Calculated properties

[r²SCAN] monoclinic HfO₂, hydrogen–titanium complex (Hᵢ–Ti_{Hf}), charge +1, atom: Hf with 7 O at 2.06 to 2.21 Å and 1 H at 2.46 Å, 2.5 Å from the defect: Bader charge of Hf (ground state) = 2.65 e, change in the Bader charge of Hf (from the perfect crystal) = 0.00 e